Computed values

- the reaction MoO2Cl2(g) + 2/3 NH3(g) → Mo(s) + 1/3 N2(g) + O2(g) + 2 HCl(g): RPBE//rev-vdW-DF2 (remark: this method missed its lab check, putting depositions too far uphill) E_elec(products) − E_elec(reactants) 6.00 eV, reaction free energy ΔG(T = 200 °C, p_i = 1 bar for each gas) 4.78 eV, reaction free energy ΔG(T = 300 °C, p_i = 1 bar for each gas) 4.57 eV, reaction free energy ΔG(T = 400 °C, p_i = 1 bar for each gas) 4.36 eV